DFT results

[r2SCAN ΔSCF on r2SCAN+rVV10 geometries] hydroxylated hexagonal La2O3(0001) (10.0 OH/nm²), surface O atom (bonded to H and 3 La, and to Zr of the adsorbate; donating an H bond to O; 0.1 Å below the adsorbate-free surface's top heavy atom) beside the adsorbed product of the step O-Zr(NMe2)3* + H2O → O-Zr(NMe2)2(OH)* + HNMe2 (earlier: Zr(NMe2)4 binds at O-H and loses NMe2 as HNMe2), surface coverage 0.83 nm⁻² (remark: its lab check passed, but had no case like this; one of several forms of this termination; the surface is metastable, as it has a lower form; the product may have lower forms; a little less sure, as it converged slowly): O 1s binding energy (referenced to the vacuum level of the adsorbate-free surface, calibrated to one measured line) = 534.15 eV
[DD-PBE0 on HSE06 geometries] β-Si3N4, vanadium at the Si position, charge 0, spin 1/2, about Cs symmetry, nucleus: Si with 4 N at 1.72 to 1.73 Å, 3.08 Å from the atom with the most spin: ∫(ρ↑ − ρ↓) dV over the atom's Voronoi cell = 0.003 electrons
[ωB97X-D3(BJ)] reactant complex of the gas-phase ligand exchange Ni(EtCp)2 + AlCl3 → Ni(EtCp)Cl + Al(EtCp)Cl2, triplet multiplicity: S_rel (298 K, 1 bar, separated reactants as zero) = -178.6 J/(mol K), q_Hirshfeld (first reactant fragment) = 0.37 e, spin density summed over the first reactant's atoms = 1.96
[HSE06 hybrid DFT] gallium on the aluminum site near the interface of a-Al2O3 on a-InGa3Zn2O8, 4.8 Å deep in the a-Al2O3 layer measured from interface 2, bonded to 5 O (remark: one site in one model): total spin moment in charge state 0 = 0.00 μB, d(Ga–O), shortest bond of the Ga atom, q = 0 = 1.859 angstrom, partial charge of the gallium atom from intrinsic atomic orbitals, charge state 0 = 1.19 e
[HSE06 on r2SCAN geometries] amorphous In-Ga oxide (In:Ga = 1:2), In atom (bonded to 5 O; 3.58 Å from the defect) at an O vacancy (charge 0; the missing O was bonded to 2 Ga; nearest metals Ga at 1.6 Å, Ga at 1.7 Å, Ga at 2.6 Å, In at 3.3 Å and In at 3.5 Å) (remark: such values missed their lab check, which had only other elements; a learned potential made the glass): indium-115 quadrupolar coupling C_Q = -210 MHz
[PBEsol on HSE06 geometries] monoclinic ZrO2 (P21/c), Mg_Zr–Y_Zr, charge 0, spin 1/2, about C1 symmetry, nucleus: Y with 7 O at 2.17 to 2.40 Å, part of the defect, 3.23 Å from the atom with the most spin (remark: the isotropic part lacks core polarization): ⁸⁹Y isotropic hyperfine coupling constant = -0.99 MHz, anisotropic ⁸⁹Y hyperfine parameter b (A∥ = a + 2b) = -0.83 MHz
[LAK on r2SCAN geometries] amorphous InGaZnO_x (In/Ga/Zn molar ratio 10/1/1), O atom (bonded to 3 In and 1 Ga at 2.01 to 2.38 Å), defect-free, melt-quenched sample 7 (remark: such values missed their lab check; a learned potential made the glass): ¹⁷O QCC (C_Q) = -2.55 MHz
[ωB97M-V/SMD//B3LYP-D4 with no outer waters] water-solvated [Ru(C6H5O7)(OH)(H2O)2] complex, octahedral, triplet, ligand bound by 1 alcohol O and 2 carboxyl O, protonated at carboxyl O; ligand, in any protonation state: citrate: bond order (Wiberg) of Ru with the ligand's alcohol O = 0.81, minimum WBI of the Ru–O bonds to the ligand's carboxyl donor atoms = 0.42, largest Wiberg bond index between Ru and a carboxyl O of the ligand = 0.53, bond order between ruthenium and coordinated OH⁻ from Wiberg analysis = 0.77, lowest Ru–O(H2O) WBI = 0.27, Ru–H₂O Wiberg bond order (highest value) = 0.30